{"formula": "zinc-blende gallium arsenide", "sg": "F-43m, No. 216", "case": "Be_Ga-Va_Ga pair, charge -1, Cs symmetry, local vibrational mode: the 2nd highest of 3", "xc": "HSE06 at r2SCAN's lattice", "remark": "the ground state's spin is unsure", "ω_harm (64-site cell, 1 k-point) [cm^-1]": 489}
{"formula": "atomic N on the stepped Ru(10-15) surface", "case": "1.0 N atoms/nm², most stable site", "xc": "rev-vdW-DF2", "vibrational wavenumber of N in the frozen host (lowest of its three modes) [cm^-1]": 478, "middle of the three vibrational frequencies of N (host atoms fixed) [cm^-1]": 488, "highest of the three N normal-mode frequencies in a rigid host [cm^-1]": 534}
{"formula": "bare monoclinic ZrO2 (-111) slab", "case": "band of the antisymmetric deformation of CH3 bonded to N (mixed with the umbrella of CH3 bonded to N; the lower in wavenumber of 2 such; one mode per cell) at the reacting site after the step SiMe3(NMe2) → SiMe3* + NMe2*, slab model with a cell area of 1.3 nm²", "xc": "DFT-PBEsol", "remark": "not checked against measurements; the product may have lower forms", "integrated IR absorption intensity per cell, polarised along the surface normal [km/mol]": 3.8}
{"formula": "TaB2", "sg": "P6/mmm", "case": "Cl trapped at a vacancy of Ta, Cl next to 10 B and 2 Ta", "xc": "DFT (r2SCAN)", "remark": "not checked against measurements; the real crystal is probably full of vacancies, unlike this ideal one; the small cell strains the interstitial, raising its energy", "binding energy E_b between the vacancy and the Cl interstitial (zero-point vibrations omitted, positive if binding is favourable) [eV]": 4.35, "interstitial Cl–vacancy binding energy including zero-point energy (positive = attractive) [eV]": 4.38}